DFT results

[GGA-PBEsol] WMoN2 in P3m1, neutral carbon interstitial (C_i), 36-atom cell, chemical potentials of the pure elements (remark: doubtful): defect formation enthalpy ΔH_f = 0.97 eV